DFT results

crystal & space group & case & method & remark & result \\
\hline
C$_2$HfSi & P6$_3$mc, hexagonal & - & MS-PBEl & - & harmonic average of the effective mass of holes over crystal directions 0.452 m_0 \\
Cd$_2$Rh & P4/mmm, tetragonal & - & HSE & - & density of electronic states g(E) within roughly 0.4 eV on either side of the Fermi level 0.247 states/eV per atom; modulus of rigidity (Hill average) 44.30 GPa; Young's modulus E in the Hill approximation 114.8 GPa; max. Γ phonon freq. (computed cell) 223.5 cm⁻¹; ν$_{VRH}$ 0.296; speed of sound (longitudinal, polycrystalline) 4.191 km/s \\
AlCuPtTa & F-43m, cubic & - & LDA & - & formation energy per atom -0.40 eV/atom \\
AuTiZn$_4$ & P6/mmm, hexagonal & - & SevenNet-0 (machine-learned potential) & - & atomic volume 15.4 Å³ per atom \\
Al$_3$O$_8$ScZn$_2$ & R-3m, rhombohedral & on the lattice of Zn2ScGa3O8 & HSE & without LO-TO splitting & maximum zone-center phonon frequency (no LO-TO splitting) 683 cm⁻¹ \\
AlN$_2$Y & P3m1, trigonal & -1.5% biaxial strain in the (10-10) plane & SCAN & - & atomic volume 14.0 Å³ per atom \\
TiAl2Si & I4/mmm & - & r²SCAN & without LO-TO splitting & maximum zone-center phonon frequency (no LO-TO splitting) 396 cm⁻¹ \\
FeIrLaSi$_2$ & I-4m2, tetragonal & - & HSE & - & K$_0$ 138 GPa \\
Hg$_4$S$_2$Se$_3$Zn & Imm2, orthorhombic & - & PET-OMat-S (machine-learned potential) & without LO-TO splitting & maximum zone-center phonon frequency (no LO-TO splitting) 274 cm⁻¹ \\
Ni$_5$Pt & P-6m2, hexagonal & +1.5% biaxial strain in the (0001) plane & r²SCAN & - & density of electronic states g(E) within roughly 0.2 eV on either side of the Fermi level 1.151 states/eV per atom; spin polarization P close to the Fermi level -72.89 % \\
AlGa$_3$InN$_5$ & Imm2, orthorhombic & - & PET-OMat-S (machine-learned potential) & - & Debye temperature derived from elastic moduli 581.2 K \\
LiPSr & P-6m2, hexagonal & - & GGA-PBEsol & doubtful & static dielectric constant 20.6 \\